At the DFT-LDA level, the (110) face of Bi4Rh in P4/nbm (6.6 Å thick) shows a work function of 4.05 eV. According to r²SCAN, the (10-10) face of D019 Fe3Ga (4.4 Å thick) has a work function of 4.73 eV. According to optB86b-vdW, the (110) face of MnNiSn in F-43m (10.2 Å thick) has a work function of 4.45 eV. At the HSE12 level, a (100)-oriented film of AgNi2Sn (~9 Å slab cut parallel to {0001} of the hexagonal parent structure, with Sb occupying the outermost Sn sites) shows a work function of 4.59 eV. At the r²SCAN level, the (001) face of Cu4Ni4Rh in I4/mmm (7.0 Å thick) (remark: doubtful) shows a work function of 4.74 eV. According to N12, the (001) surface of NiSbTe in P213 (6.3 Å film) has a work function of 4.20 eV. According to r²SCAN, the (001) surface of Y2GeAs in Cmcm (7.9 Å film) has a work function of 3.27 eV. According to GGA-PBEsol, the (11-20) surface of Sc4PtCu2Al in R-3m (11.5 Å film) has a work function of 3.70 eV. According to TM, the (110) surface of Ru2IrSi3 in P4/mmm (8.3 Å film) has a work function of 4.93 eV. According to r²SCAN, the (010) face of FeGeNb in Pnma (3.8 Å thick) (remark: doubtful: the cells may be in different spin or electronic states, so their differences needn't come from the stated change) has a work function of 4.46 eV. According to TM, a (110)-oriented film of Au4CaSc (thickness ≈ 10 Å, Ag substituted for the outermost Au) has a work function of 3.59 eV. According to HISS, the (11-20) face of Co2PtTe6 in P-31m (13.4 Å thick) has a work function of 5.59 eV.